First-principles data

Within ωB97M-V//r²SCAN+rVV10, the reaction Zn(CH3COO)2* → Zn vacancy + Zn(CH3COO)2(g) at a top Zn atom (originally bonded to 5 F) on ZnF2 (110) surface (cell area 1.65 nm²) (remark: not checked against measurements; a state may be metastable) is found to have an energy change on desorption of the etch product of 4.36 eV. the reaction SiBr* + H* → HBr* + Si* on Si-terminated Mo5Si3(110) was studied in harmonic transition-state theory on optB88-vdW//rev-vdW-DF2 (remark: the same calculation in rev-vdW-DF2 missed its lab check on barriers), where its log10(kf/s⁻¹) at 200 °C, per site at unit coverages equals -6.0, its log10(kf/s⁻¹) at 300 °C, per site at unit coverages equals -2.6, its log10(kf/s⁻¹) at 400 °C, per site at unit coverages equals -0.2 and its log10 of the reverse rate coefficient in s⁻¹ per surface site at 300 °C, for unit coverages of the reacting species equals 11.9. atomic I on mixed-terminated (Al/Rh) RhAl(110) pre-dosed with 4.9 I per nm² (A = 1.01 nm²) was studied in rev-vdW-DF2, where its net atoms-in-molecules (AIM) charge of the adsorbate equals -0.41 e, its work function change upon adsorption, ΔΦ equals 0.12 eV and its highest harmonic wavenumber of the adsorbate equals 114 1/cm. Within DFT (r2SCAN), Ta-doped β-Ga2O3 (C2/m, 8.33% of Ga sites substituted, 3.2×10²¹ cm⁻³) (ordered array of neutral impurities, 6 nearest-neighbor O, pure host's r2SCAN lattice, local symmetry Cs, spin-orbit coupling neglected) (remark: not checked against measurements; one dopant per cell can't show mixed charge states; dopant states pin the Fermi level, so the carrier count is an estimate) is found to have a ratio of free-electron concentration to dopant concentration of 0.67. Within BEEF-vdW on rev-vdW-DF2 geometries, an ordered monolayer of the carboxylic acid C12H24O3 (R-COOH → RCOO* + ½ H2, R = 11-hydroxyundecyl) on bare Co(0001) (3.81 molecules per nm², 1 per cell) (remark: this kind of calculation missed its lab check; such changes were mostly too negative) is found to have a work function change upon coating of -2.25 eV. Within hybrid DFT (HSE06), a nearest-neighbor Al_{Zr}–W_{Hf} pair in ordered Hf0.5Zr0.5O2 [Pc, No. 7] (polar orthorhombic phase, Hf and Zr in alternate (001) planes, charge +2, spin 1/2, about C1 symmetry, nucleus: Al with 6 O at 1.92 to 1.99 Å, part of the defect, 1.93 Å from the atom with the most spin) (remark: the isotropic part lacks core polarization) is found to have a ²⁷Al isotropic hyperfine coupling constant of -27.3 MHz and a ²⁷Al dipolar hyperfine coupling b (A∥ = a_iso + 2b) of 0.97 MHz. Within optB88-vdW on rev-vdW-DF2 geometries, an ordered monolayer of the sulfonic acid C8H18O3S (R-SO3H → RSO3* + H*, R = octyl, H* on a surface anion) on bare MgO(100) (remark: this kind of calculation missed its lab check) is found to have a grafting density giving the lowest per-molecule energy (of 3.25, 3.79 and 4.55) of 3.25 molecules/nm². Al(CH3)2_ad on the NiAl(110) facet terminated by both Al and Ni and already bearing CH3 at a surface density of 7.5 nm⁻² (A = 0.94 nm²) was studied in rev-vdW-DF2 (remark: the layer rearranges into a higher form than its reference, and a lower one may exist; an adsorbed state may be short-lived; the layer has a lower arrangement that the search missed), where its net atoms-in-molecules (AIM) charge of the adsorbate equals 0.57 e, its work function change upon adsorption, ΔΦ equals 0.27 eV and its highest harmonic wavenumber of the adsorbate equals 3090 1/cm. Ge dangling bond back-bonded to two Ge and one O near the GeO2/Ge(001) interface (0.9 Å into the Ge from interface 1, total charge 0, reaction: Ge• + NH3 → Ge-NH2 + H) was studied in hybrid DFT (HSE06) (remark: one path at one site in one model; the dangling bond's spin starts on another atom; the bonds that change differ from those named; the released atom ends up bonded, not free; not checked against measurements), where its EIS relative to neutral DB + NH3(g) equals -0.57 eV, its ΔETS vs. DB⁰ + NH3(g) equals 1.22 eV and its relative energy of the final state (zero: separated neutral dangling bond and NH3 gas molecule) equals 0.96 eV. Within PBEsol ΔSCF on r²SCAN+rVV10 geometries, a surface In atom (bonded to 3 P, and to O of the adsorbate; 0.5 Å below the adsorbate-free surface's top heavy atom; one of 2 alike) beside intact adsorbed MoO2Cl2 on bare InP (110) substrate (coverage 0.68 × 10¹⁴ cm⁻²) (remark: its lab check passed, but had no case like this) is found to have an In 3d5/2 BE shift from the substrate signal of 0.05 eV. Within ωB97M-V//r²SCAN+rVV10, the ligand transfer F* + AlCl2(CH3) → Cl* + AlFCl(CH3), which hands Cl to a top Hf atom (originally bonded to 5 F and 3 O) on fluorinated monoclinic HfO2(-111), with 18.3 F per nm² (1.31 nm² cell) (remark: r2SCAN+rVV10 missed its lab check on barriers; a higher saddle may lie on the way; a lower path may exist; other bonds change too; the barrier may be largely the molecule's release from another site; the starting site has a lower form; the surface is metastable, as it has a lower form) is found to have an activation barrier relative to the adsorbed state of 1.47 eV, a transition-state energy relative to the separated reactants of 0.03 eV and a reverse activation energy from an intermediate of 0.13 eV. The point defect Tc_{Al} in 2H-aluminium nitride (charge +2, spin 1, about C3v symmetry, nucleus: Tc with 4 N at 1.89 to 1.94 Å, part of the defect and with the most spin) was studied in hybrid DFT (HSE06) (remark: transition-metal guests' couplings missed their lab check; the orbital term is left out, and may be large), where its ⁹⁹Tc hyperfine A-tensor eigenvalue with the smallest absolute value equals -219 MHz, its middle-magnitude principal component of the technetium-99 hyperfine interaction equals -296 MHz, its ⁹⁹Tc principal hyperfine coupling constant of largest magnitude equals -296 MHz and its ⁹⁹Tc isotropic HFCC from core polarisation alone equals -73.0 MHz. Within DFT-PBEsol, the W vacancy on Si-terminated C11b WSi2(112) (terminating atoms displaced, lowest energy found at the periodicity of the truncated bulk) (remark: the same calculation in r2SCAN missed its lab check on pure metals' adatoms; its lowest form is Si vacancy plus W vacancy plus Si adatom; a lower path may exist; may depend on the cell's size; this form of the face wouldn't be stable in equilibrium) is found to have a barrier height for migration along the [11-1] direction of 4.43 eV, a diffusion barrier along [11-1] measured from the lowest-energy metastable state on the pathway of 4.04 eV, a diffusion barrier Em perpendicular to [11-1] of 4.35 eV and an energy barrier for migration transverse to [11-1] from the lowest metastable minimum on the path of 3.95 eV. the reaction Hf(cyclo[CCHCHCHCH])CpCl2* → HfCpCl2* + cyclo[CCHCHCHCH]* on Si-terminated HfSi(210) (axes b < c < a) was studied in r²SCAN+rVV10//rev-vdW-DF2 (remark: this method puts whole depositions too far uphill; an adsorbate's ring lies on the surface, and has nearly left its metal), where its ΔE of reaction with adsorbates at infinite separation equals -0.82 eV. an O vacancy near the interface of Hf0.5Zr0.5O2/SiO2 on Si(001) (0.1 Å into the amorphous Hf0.5Zr0.5O2 from interface 2, the first interface of SiO2 with Hf0.5Zr0.5O2, at a site bonded to 1 Si + 2 Zr, Fermi level at the VBM of Si, against O2 molecules) was studied in HISS (remark: one site in one model; the defect moves or rebonds away from this site; includes a wider rearrangement of the stack; a lower state of another sort isn't counted; a lower structure may be missing; not checked against measurements), where its defect formation energy in charge state +2 equals 3.96 eV. Within r²SCAN+rVV10, the reaction Al-O + HF → Al-F + H-O of one molecule with one Al-O bond in vitreous LaAlO3 (at one 1.76 Å bond picked for a low product, with the attacked Al bonded to 4 O, and the leaving O to 2 Al and 1 La at angles of 95° and 121° to the bond, in the product) (remark: a learned potential made the glass; other bonds change too; the molecule falls apart with no barrier; the attacked bond doesn't fully break) is found to have a Bader atomic charge Q of the attacked aluminum centre of 2.51 e, a QTAIM charge of the leaving O atom of -1.55 e, an AIM charge on the fluorine atom from the reactant molecule of -0.87 e and a q_Bader(transferred H) of 0.66 e. Within transition-state theory with Eckart tunneling on ωB97M-V//ωB97X-D3(BJ), the homogeneous gas-phase protolytic reaction between SiHCl3 and HBr producing SiBrCl3 and H2 (remark: this method missed its lab check on rates) is found to have a log10 of the high-pressure-limit rate constant (cm³ molecule⁻¹ s⁻¹) at 100 °C of -38.2, a log10 of the high-pressure-limit rate constant (cm³ molecule⁻¹ s⁻¹) at 200 °C of -32.9, a log10 of the high-pressure-limit rate constant (cm³ molecule⁻¹ s⁻¹) at 300 °C of -29.4 and a log10 of the high-pressure-limit rate constant (cm³ molecule⁻¹ s⁻¹) at 400 °C of -26.9. Within r²SCAN+rVV10, the etch step (*N)2SiF2 + Cl(g) → (*N)SiClF2 + *N• (Cl• breaking the Si-N back bond, from the Si side; once the site has reacted with 1 HF) on amorphous Si3N4 with 4.3 F and 4.3 NH per nm² (site with one Si atom initially bonded to two F (1.58, 1.58 Å) and two N (1.73, 1.74 Å), 1.16 nm² surface cell) (remark: its edge-sharing tetrahedra may be unusually reactive; one patch of a glass that a learned potential made; one site of one small amorphous model; the product is barely a minimum; the surface is metastable, as it has a lower form) is found to have a new silicon–chlorine bond length in the product of 2.04 Å. Within RPBE//rev-vdW-DF2, the elementary step BH2F* + * → BH2* + F* on Rh(100) (remark: not checked against measurements) is found to have a ΔE of reaction with adsorbates at infinite separation of -0.81 eV. gas-phase ligand exchange between SiHCl3 and Ga(CH3)3 to form SiCl3CH3 and GaH(CH3)2 was studied in transition-state theory with Eckart tunneling on ωB97M-V//ωB97X-D3(BJ) (remark: not checked against measurements), where its log10 of the fraction of collisions leading to reaction at 100 °C (high-pressure limit) equals -19.8, its log10 of the fraction of collisions leading to reaction at 200 °C (high-pressure limit) equals -16.9, its log10 of the fraction of collisions leading to reaction at 300 °C (high-pressure limit) equals -14.9 and its log10 of the fraction of collisions leading to reaction at 400 °C (high-pressure limit) equals -13.6. A Si atom (bonded to 3 O at 1.61 to 1.65 Å and 1 Si at 2.38 Å; 1.3 Å from the defect's centre; 1.7 Å into the amorphous SiO2 from the SiO2/HfO2 interface nearest the channel's upper face) at an O vacancy (charge 0; 1.6 Å into the amorphous SiO2 from the SiO2/HfO2 interface nearest the channel's upper face) in a stack of HfO2/SiO2 (IL)/Si(001) was studied in PBEsol ΔSCF on HSE06 geometries (remark: atoms' shifts narrowly missed their lab check; one small model of the interface; a final state kept from drawing electrons into an empty level; the frozen core made Si's shifts 12% too large in test molecules; includes this model's interface dipole), where its Si 2p CLS vs. the average BE inside defect-free Si equals 2.74 eV, its initial-state component of the Si 2p binding-energy shift, referenced to the average peak position inside the pristine silicon equals 1.10 eV and its final-state relaxation part of the Si 2p chemical shift vs. the average line inside defect-free silicon equals 1.64 eV. Sn_4/1T-SnS2 (monolayer) (lowest-energy structure found, unreacted with the surface) was studied in rev-vdW-DF2 (remark: the same calculation in r2SCAN+rVV10 missed its lab check), where its binding energy per atom relative to isolated adatoms (positive = bound) equals 0.04 eV, its ΔE for detaching one adatom to infinite separation on the surface equals 0.24 eV and its E_frag (2 + 2 atoms, fragments adsorbed) equals 0.59 eV. Within B2GP-PLYP-D3(BJ)//ωB97X-D3(BJ), the gas-phase dissociation CoCp(C2Me2)(CO) → CoCp(C2Me2) + CO (C2Me2: 2-butyne) (remark: not checked against measurements; the double hybrid and the other functionals disagree; a ground state's spin is unsure; spin-contaminated) is found to have a D_0 of 2.35 eV. Within rev-vdW-DF2, the SiH3CH3* → SiH2CH3* + H* elementary reaction on Si-terminated PtSi ((011) facet, axes b < a < c) with an F precoverage of 5.1 per nm² (A = 1.58 nm²) is found to have a dTS(Si-H), breaking bond of 1.95 Å, an imaginary frequency of the transition state (magnitude, rigid slab) of 166 1/cm, a q_ads(TS), net Bader charge of 0.40 e and a ZPVE correction to the forward barrier height of -0.02 eV. Within r²SCAN ΔSCF, a nearest-neighbor N_{Ge}–Sb_{Ge} pair in alpha-germanium (at the measured lattice, charge 0, atom: N with 3 Ge at 1.94 to 1.95 Å, part of the defect) (remark: such values missed their lab check; one k-point can split like atoms by about 0.3 eV) is found to have a N 1s BE shift referenced to the nitrogen-on-germanium defect with charge -1 of 0.23 eV, an initial-state contribution to the N 1s core-level shift relative to substitutional N on the Ge site in charge state -1 of 0.20 eV and a final-state contribution to the N 1s core-level shift relative to N on the Ge site in charge state -1 of 0.03 eV. a free-standing (111) film of 6 cation layers cut from polar orthorhombic (Pca21) HfO2 (polar axis c, with 1 × (OH⁻ added on the positive face and H⁺ added on the negative face), doped with 2 La for Hf and 1 O vacancy per 45 Å² cell, dopants in the outermost cation layer at the polarization's negative face) was studied in r²SCAN+rVV10 (remark: not checked against measurements; includes a lasting rearrangement of the host; sensitive to the arrangement of H), where its dopant-induced shift in the vacuum-level step ΔE_vac (P+ surface minus P− surface) equals 0.67 eV. Within rev-vdW-DF2, bond scission in Ta(CH3)(NH)Cl2* to give Ta(NH)Cl2* and CH3* on the N-terminated ε-TaN(10-11) slab (remark: this method puts whole depositions too far uphill) is found to have a ΔE of reaction with adsorbates at infinite separation of -0.54 eV. dissociation of adsorbed CHC into C2* and H* on the Ru/Si-terminated (110) surface of CsCl-type RuSi at an extra Si precoverage of 14.4 nm⁻² (A = 0.97 nm²) was studied in rev-vdW-DF2 (remark: the barrier may be too high, as the path starts above the reactants' lowest state; the surface itself rearranges), where its dTS(C-H), breaking bond equals 1.79 Å, its imaginary frequency of the transition state (magnitude, rigid slab) equals 631 1/cm, its q_ads(TS), net Bader charge equals -2.32 e and its ZPVE correction to the forward barrier height equals -0.19 eV. Within DFT (LDA), antipolar Pbca-ZrO2 with 12.5% of the host cations replaced by cerium (lattice-matched to the polar phase's (001) plane under -2% biaxial strain, own minimum-energy orientation, cation disorder from a single Zr28Ce4O64 SQS) (remark: not checked against measurements) is found to have a shortest edge length of the pseudo-cubic unit cell of 4.967 Å, a median of the three pseudocubic lattice parameters of 5.138 Å and a longest edge of the pseudocubic cell of 5.258 Å. Within hybrid DFT (HSE06), the point defect Cu_{Al} in α-aluminium oxide [R-3c, No. 167] (μ_tot(q = +1) = 1 μB, μ_tot(q = 0) = 2 μB) (remark: such barriers missed their lab check, and real ones can be far lower) is found to have a height of the crossing point above the initial-state minimum in the configuration coordinate diagram, hole capture at q = 0 of 0.08 eV. Within DD-PBE0 on HSE06 geometries, a nearest-neighbor Mo_{In}–F_{i} pair in c-indium sesquioxide (charge 0, spin 1, on the In site with 6 O at a mean 2.19 Å, about C1 symmetry, nucleus: In with 6 O at 2.13 to 2.23 Å, 3.4 Å from the atom with the most spin) (remark: the isotropic part lacks core polarization) is found to have a ¹¹⁵In isotropic hyperfine constant of 94.1 MHz and an axial hyperfine parameter b for indium-115 (with A∥ = a + 2b) of 1.75 MHz. gaseous CuCp(OH) (name: (cyclopentadienyl)(hydroxo)copper) was studied in binary-encounter-Bethe (BEB) theory on G0W0 levels//ωB97X-D3(BJ) (remark: not checked against measurements), where its total electron ionization cross section at 70 eV equals 16.3 Å², its total electron ionization cross section at 100 eV equals 16.5 Å², its total electron ionization cross section at 200 eV equals 14.2 Å², its total electron ionization cross section at 500 eV equals 9.07 Å² and its total electron ionization cross section at 1000 eV equals 5.73 Å².